## Rh3 cluster on a (0001)-oriented α-Al₂O₃ substrate fluorinated to a surface density of 15.3 bridging F/nm², without surface reaction
r2SCAN+rVV10 results
remark: this method missed its lab check; the flat form may be barely stable, or a saddle
energy of the heaped or upright form less the flat-lying form: -0.12 eV

## gas-phase bond fission of SiClBrI₂ yielding SiClI₂ + Br
ωB97M-V//ωB97X-D3(BJ) results
remark: not checked against measurements
bond dissociation energy at 0 K: 3.67 eV